Simulation summary

## Heusler ScPd<sub>2</sub>In (Fm-3m), platinum at the palladium position, sublattice concentration 1/16
HSE06 results
substitution energy E<sub>sub</sub>: -0.28 eV

## W<sub>3</sub>Se<sub>2</sub>Te<sub>4</sub> (P-6m2), bromine at the selenium position, sublattice concentration 1/8
r2SCAN results
remark: doubtful: it includes the strain energy of another functional's geometry
substitution energy E<sub>sub</sub>: 1.35 eV

## CuInSTe (Cc), phosphorus at the tellurium position, sublattice concentration 1/8
HSE06 results
substitution energy E<sub>sub</sub>: 1.36 eV

## HfZr<sub>2</sub>S<sub>6</sub> (R-3), tin at the hafnium position, sublattice concentration 1/4
optPBE-vdW results
remark: doubtful: it includes the strain energy of another functional's geometry
substitution energy E<sub>sub</sub>: 4.36 eV

## TeAsI (C2/m), phosphorus at the arsenic position, sublattice concentration 1/12
rVV10 results
substitution energy E<sub>sub</sub>: 0.44 eV

## Ca2Br3Cl (Pm), Bi substituting for Ca (next to 5 Br and 1 Cl), 1 in 8
r2SCAN+rVV10 results
remark: doubtful: it includes the strain energy of another functional's geometry
substitution energy E<sub>sub</sub>: 6.10 eV

## Na<sub>2</sub>GeS<sub>3</sub> (P2<sub>1</sub>/c), oxygen at the sulfur position (5-fold site), sublattice concentration 1/12
HSE06 results
substitution energy E<sub>sub</sub>: -1.05 eV

## Fe<sub>3</sub>Co<sub>2</sub>Pt<sub>3</sub>Ni<sub>4</sub> (Pmm2), gallium at the nickel position (next to 4 Fe, 2 Ni and 6 Pt), sublattice concentration 1/16
PBEsol results
substitution energy E<sub>sub</sub>: -0.59 eV

## In<sub>3</sub>Ga<sub>2</sub>PSb<sub>4</sub> (Imm2), tin at the antimony position (site 1 of 4), sublattice concentration 1/12
WC results
remark: doubtful: it includes the strain energy of another functional's geometry
substitution energy E<sub>sub</sub>: 0.63 eV

## cubic InN, selenium at the nitrogen position, sublattice concentration 1/16
vdW-DF2 results
remark: doubtful
substitution energy E<sub>sub</sub>: -0.30 eV

## Hg<sub>3</sub>ZnTe<sub>4</sub> (R3m), vanadium at the zinc position, sublattice concentration 1/4
HSE06 results
remark: doubtful: it includes the strain energy of another functional's geometry
substitution energy E<sub>sub</sub>: 0.33 eV

## rock-salt TiN (Fm-3m), Cr substituting for Ti, 1 in 16
PBEsol results
substitution energy E<sub>sub</sub>: 3.00 eV

## TiCu<sub>2</sub>Al (Fm-3m), gold at the aluminum position, sublattice concentration 1/8
r2SCAN+SOC results
remark: doubtful: it includes the strain energy of another functional's geometry
substitution energy E<sub>sub</sub>: 0.26 eV

## Y<sub>3</sub>Ag<sub>3</sub>Ga<sub>8</sub> (C2/m), zirconium at the yttrium position (17-fold site), sublattice concentration 1/6
r2SCAN results
substitution energy E<sub>sub</sub>: 1.22 eV

## MgHf<sub>2</sub>Ni<sub>9</sub> (C2/m), cobalt at the nickel position (site 2 of 3), sublattice concentration 1/27
PBEsol results
substitution energy E<sub>sub</sub>: 0.31 eV

## TiAl3-type Pd<sub>3</sub>In, rhenium at the palladium position (site 2 of 2), sublattice concentration 1/24
r2SCAN results
substitution energy E<sub>sub</sub>: 2.79 eV

## A15 Mo3Ge (Pm-3n), Nb substituting for Ge, 1 in 8
PET-MAD-S 1.6 (machine-learned potential) results
substitution energy E<sub>sub</sub>: 1.05 eV

## Cu<sub>2</sub>RhSe<sub>4</sub> (P2/m), bromine at the selenium position (next to 2 Cu and 2 Rh), sublattice concentration 1/16
PET-OMAD-S (machine-learned potential) results
substitution energy E<sub>sub</sub>: -0.02 eV

## Ba<sub>2</sub>HgSbBi (Cmc2<sub>1</sub>), sulfur at the antimony position, sublattice concentration 1/6
r2SCAN+rVV10 results
remark: doubtful: it includes the strain energy of another functional's geometry
substitution energy E<sub>sub</sub>: -1.69 eV

## Cd<sub>4</sub>ZnS<sub>4</sub>Te (R3m), aluminum at the cadmium position (site 4 of 4), sublattice concentration 1/16
SevenNet-l3i5 (machine-learned potential) results
substitution energy E<sub>sub</sub>: -0.81 eV

## LaCo5P3 (Cmcm), Cl substituting for P (6-fold site), 1 in 12
r2SCAN+SOC results
remark: doubtful: it includes the strain energy of another functional's geometry
substitution energy E<sub>sub</sub>: 3.01 eV

## Mo3S3Se2Te (P3m1), As substituting for Te, 1 in 4
LDA results
remark: doubtful: it includes the strain energy of another functional's geometry
substitution energy E<sub>sub</sub>: 0.13 eV

## SrWO4 (C2/c), Ag substituting for Sr, 1 in 4
PBEsol results
substitution energy E<sub>sub</sub>: 8.60 eV

## Sr<sub>10</sub>Si<sub>10</sub>O (C2/m), barium at the strontium position (14-fold site), sublattice concentration 1/20
r2SCAN results
substitution energy E<sub>sub</sub>: 0.78 eV